DFT results

Task: estimate the BLYP result for the Zr_W defect in WMo2 in P-3m1 (25% Zr doping).
Answer: density of states within about 0.4 eV of the Fermi level 0.575 states/eV per atom

Task: estimate the r2SCAN result for Sn4SiGe5 in Imm2.
Answer: density of states within about 0.4 eV of the Fermi level 0.074 states/eV per atom

Task: estimate the AM05 result for Se substituting for P in MoP in P3m1 (1 in 18).
Answer: density of states within about 0.4 eV of the Fermi level 0.410 states/eV per atom

Task: estimate the PBE result for Mo substituting for Zr (site 2 of 2) in HfZr2TiN4 in P2/m (1 in 8).
Answer: density of states within about 0.4 eV of the Fermi level 0.354 states/eV per atom

Task: estimate the r2SCAN result for the Mg_Mn defect in full-Heusler MnFe2Si (1 in every 8 substituted) (remark: doubtful).
Answer: density of states within about 0.4 eV of the Fermi level 0.500 states/eV per atom, spin polarisation near the Fermi level 75.64 %, net spin moment of the cell 19 μB and largest spin moment on one atom 2.830 μB

Task: estimate the WC result for the F_i[0] defect in Ta2F in Fmmm (36-atom supercell).
Answer: density of states within about 0.4 eV of the Fermi level 0.610 states/eV per atom

Q: What does PBEsol give for BiPbP12 in P-1?
A: The density of states within about 0.4 eV of the Fermi level is 0.374 states/eV per atom.

Task: estimate the PBE result for LiOsO3 in R-3c.
Answer: density of states within about 0.4 eV of the Fermi level 0.567 states/eV per atom

Task: estimate the PBEsol result for the Pd_Ni[0] defect (next to 5 Ni and 7 Pd) in PdNi in C2/m (24-atom supercell).
Answer: density of states within about 0.4 eV of the Fermi level 1.432 states/eV per atom, spin polarisation near the Fermi level -54.27 %, net spin moment of the cell 12.14 μB and largest spin moment on one atom 0.828 μB

Q: What does r2SCAN+D3(BJ) give for the Mo_Ti[0] defect in WTiMoS6 in P3m1 (36-atom supercell) (remark: doubtful: the average over energy may be far from the value at the Fermi level itself, and can even change the other way)?
A: The density of states within about 0.4 eV of the Fermi level is 0.215 states/eV per atom.

Task: estimate the r2SCAN result for Ta2MoCN2 in Pm.
Answer: density of states within about 0.4 eV of the Fermi level 0.184 states/eV per atom

Q: What does PBE give for the C_i[0] defect in TaSiC2 in P6_3mc (32-atom supercell)?
A: The density of states within about 0.4 eV of the Fermi level is 0.325 states/eV per atom.

Task: estimate the rev-vdW-DF2 result for TiVSi4 in P2/c.
Answer: density of states within about 0.4 eV of the Fermi level 0.373 states/eV per atom

Q: What does vdW-DF2 give for the V_Zn[0] defect in Cu7Zn in P2/m (32-atom supercell)?
A: The density of states within about 0.4 eV of the Fermi level is 0.287 states/eV per atom.

Q: What does LDA give for Rh2CdGe3 in Fmm2?
A: The density of states within about 0.4 eV of the Fermi level is 0.445 states/eV per atom.

Task: estimate the PBEsol result for the P_As[0] defect in BaRh2AsP in I4mm (25-atom supercell).
Answer: density of states within about 0.4 eV of the Fermi level 0.605 states/eV per atom

Q: What does revPBE+D3(BJ) give for Sb2AsPF in C2/m?
A: The density of states within about 0.4 eV of the Fermi level is 0.180 states/eV per atom.

Task: estimate the PW91 result for B1 InN.
Answer: density of states within about 0.4 eV of the Fermi level 0.022 states/eV per atom

Task: estimate the r2SCAN result for the O_i[0] defect in Ge3Si2C in P3m1 (24-atom supercell).
Answer: density of states within about 0.4 eV of the Fermi level 0.081 states/eV per atom

Q: What does PBE give for Ti4Pt3NiSi8 in Pm?
A: The density of states within about 0.4 eV of the Fermi level is 0.585 states/eV per atom.

Q: What does PBE give for the Zn_Al defect in TiNbRu4Al2 in R-3m (1 in every 8 substituted) (remark: doubtful)?
A: The density of states within about 0.4 eV of the Fermi level is 0.537 states/eV per atom.

Q: What does optB88-vdW give for the Al_Ga defect in KIn2Ga2 in I4/mmm (25% Al doping)?
A: The density of states within about 0.4 eV of the Fermi level is 0.316 states/eV per atom.

Task: estimate the PBE result for the Ni_Si defect in ordered PdGe0.5Si0.5 in Pmc2_1 (1 in every 8 substituted).
Answer: density of states within about 0.4 eV of the Fermi level 0.336 states/eV per atom

Q: What does r2SCAN give for the V_O[0] defect (site 1 of 3) in Ruddlesden–Popper Sr3Ir2O7 in Ccce (48-atom supercell) (remark: doubtful)?
A: The density of states within about 0.4 eV of the Fermi level is 0.510 states/eV per atom.